Simulation summary

Crystal	Space group	Case	measured	Method	Remark	Work function [eV]
CoPt3	Pm-3m	(111) surface, 11.1 Å film	-	optB86b-vdW	-	5.59
hexagonal close-packed Sn (112̄0)	-	8.4 Å film	Sn (β, tetragonal, I41/amd): work function = 4.38 eV (photoelectric)	DFT-PBEsol	-	4.06
trigonal ordered ZrSe₀.₅Te₁.₅	P3̄m1, no. 164	atomically thin sheet, 1 layer	-	DFT (LDA)	-	5.21
hexagonal TiMnGaC (101̄0)	P6₃mc, no. 186	12.8 Å film	-	DFT-r2SCAN	doubtful	3.77
ThCo	-	(001)-oriented slab, about 8 Å thick, with Pt for the outermost Co	-	DFT-PBEsol	-	3.57
orthorhombic ordered Hf₀.₅Ti₀.₅NbO₄ (100)	Imm2, no. 44	10.1 Å film	-	DFT-r2SCAN	doubtful: a label or description may not fit the structure that was computed	3.89
orthorhombic Mg₃IrCu (001)	Cmcm, no. 63	8.9 Å film	-	DFT-PBEsol	-	3.80
hexagonal Sc₃GaO (101̄0)	P6₃/mmc, no. 194	21.0 Å film	-	DFT (LDA)	-	3.60